crystal & case & theory & remark & binding energy of the Ir 4f7/2 photoemission line (zero at the Fermi level, calibrated using one measured line) [eV] & ΔE_B(Ir 4f7/2) relative to the substrate line [eV] \\
\hline
bare Ir(111) & surface Ir atom (bonded to 9 Ir, and to Ga of the adsorbate; level with the adsorbate-free surface's top heavy atom; one of 3 alike) beside reacted GaMe3 (split into CH3Ga (on Ir) and 2 × CH3 (on Ir)), coverage 0.98 per nm² & PBEsol ΔSCF on r2SCAN+rVV10 geometries & its lab check passed, but had no case like this; other products may be lower & 60.32 & -0.49 \\